Computed values

1. Ir1 Mg1 O4 (Cmmm): r2SCAN ρ_calc 7.18 g/cm3, signed distance to the hull of all other phases (positive above) 40 meV per atom, crystal binding energy relative to isolated atoms 4.83 eV per atom, density of states at the Fermi level 0.26 per eV per atom
2. Ag1 Bi2 Cl1 Se3 (C2/m): r²SCAN+rVV10 K0 37 GPa
3. α-zinc thioaluminate(100): r2SCAN (remark: may be polar) surface energy per unit area 0.87 J m-2
4. Ir1 Sb2 (P2₁/c): HSE06 lattice thermal conductivity along the most conductive direction at 300 K from the Boltzmann transport equation with HSE06 23.74 W/(m·K)
5. As2 Mn1 O6 (P3̄1m): r²SCAN+U (remark: without scattering by spins) κph,a (300 K, r2SCAN+U BTE) 18.27 W/(m·K), r2SCAN+U phonon thermal conductivity in the b direction at 300 K from the Boltzmann transport equation 18.27 W/(m·K), phonon thermal conductivity in the c direction at 300 K from the BTE with r2SCAN+U force constants 6.67 W/(m·K), phonon thermal conductivity κph in the direction where it is highest, from the Boltzmann equation with r2SCAN+U at 300 K 18.27 W/(m·K), average lattice thermal conductivity of the isotopically pure crystal at 300 K (BTE, r2SCAN+U) 14.42 W/(m·K)
6. copper antimony disulfide (Pnma): r²SCAN+rVV10 maximum directional lattice thermal conductivity at 300 K from the Boltzmann transport equation with r2SCAN 4.81 W/(m·K)
7. Ag1 Se5 Sn4 (I4/m): r²SCAN+rVV10 shear elastic modulus 23 GPa, tensile modulus 60 GPa
8. P1 Re4 Zr9(213̄1) (P6₃/mmc): r2SCAN surface energy per unit area 2.16 J m-2
9. Ag2ZnSnS4 (I-42m): r²SCAN+rVV10 maximum directional lattice thermal conductivity at 300 K from the Boltzmann transport equation with r2SCAN 1.41 W/(m·K)
10. alpha-cadmium sulphate: HSE06 calculated Eg (direct) 5.46 eV
11. ScTi2N2 (C2/m): r2SCAN calculated bandgap energy 0.00 eV
12. Ge4 Sc1 Ti1 (Amm2): r2SCAN ρ_calc 6.17 g/cm3, signed distance to the hull of all other phases (positive above) 36 meV per atom, crystal binding energy relative to isolated atoms 4.53 eV per atom, density of states at the Fermi level 0.30 per eV per atom